Simulation summary

At the rev-vdW-DF2 level, the transfer of one CH₃CH(CH₃)O ligand from adsorbed Ti(CH₃CH(CH₃)O)(NH₂) onto the N/Ti-terminated TiN(100) surface to leave adsorbed Ti(NH₂) (remark: the saddle has no imaginary mode on a rigid slab) shows a breaking Ti-O bond distance at the TS of 3.79 Å, a Bader charge on the adsorbate in the transition state (net) of -0.03 e and a ΔE_ZPE‡ for the forward reaction of -0.02 eV.